Calculated properties

HfAgB (Cmcm) was studied in r²SCAN, where its calculated band gap with spin-orbit coupling equals 0.00 eV. FePdTeO6 (P42nm) was studied in r2SCAN+U, where its mean Bader basin volume (Fe) equals 7.6 Å³, its mean Bader basin volume (Pd) equals 12.1 Å³, its mean Bader basin volume (Te) equals 8.8 Å³ and its mean Bader basin volume (O) equals 12.0 Å³. Within r2SCAN+U, MgCdCr4O8 (F-43m) is found to have a field gradient Vzz (Mg) of 0.168 ×10²¹ V/m², a field gradient's asymmetry (Mg) of 0.00, a quadrupole coupling size (Mg) of 0.807 MHz, a highest NQR line (Mg) of 0.242 MHz, a field gradient Vzz (Cd) of 0.50 ×10²¹ V/m² and a field gradient's asymmetry (Cd) of 0.00. Y2Cs3Br9 (R-3c) was studied in r2SCAN+rVV10, where its field gradient Vzz (Cs) equals -1.64 ×10²¹ V/m², its field gradient's asymmetry (Cs) equals 0.26, its quadrupole coupling size (Cs) equals 0.136 MHz, its highest NQR line (Cs) equals 0.029 MHz, its field gradient Vzz (Y) equals 2.28 ×10²¹ V/m² and its field gradient's asymmetry (Y) equals 0.00. C14H12N2O6Zn (C2/c) was studied in r2SCAN+rVV10, where its bulk modulus equals 29 GPa. Al3Ag3Sr (P2_1/m) was studied in r²SCAN, where its field gradient Vzz (Sr) equals -2.22 ×10²¹ V/m², its field gradient's asymmetry (Sr) equals 0.23, its quadrupole coupling size (Sr) equals 16.4 MHz and its highest NQR line (Sr) equals 2.71 MHz. Within r2SCAN+rVV10 shifted to the HSE06 gap, SnCs2I2Cl4 (I4/mmm) is found to have a refractive index at 589 nm (across c) of 1.92 and a refractive index at 589 nm (along c) of 2.10. Within HSE, OsCuAcO6 (P1) is found to have a calculated least direct gap of 1.28 eV. Within r²SCAN, NiScGe (Pnma) is found to have an interband ε2 (3 eV) of 13 and an interband ε2 (5 eV) of 9.4. Recoil-free γ-ray resonance absorption by iridium-193 in ordered TaMnIrGa0.5Al0.5 (P-4m2) was studied in r²SCAN, where its isomer shift against Ir metal (Ir) equals 0.76 mm/s. Within r2SCAN+rVV10, Ge2P2S6 (Pc) is found to have an electron mass within layers of 0.70 m_e, an electron density of states mass of 1.4 m_e, an effective density of conduction states at 300 K of 4.1e+19 per cm³, a distance to the next conduction band of 0.25 eV, a hole mass of 1.7 m_e and a hole mass within layers of 1.7 m_e. La2Rh2Zn15 (R-3m) was studied in r²SCAN, where its permittivity at 633 nm (ε1) equals -9.0 and its permittivity at 633 nm (ε2) equals 19.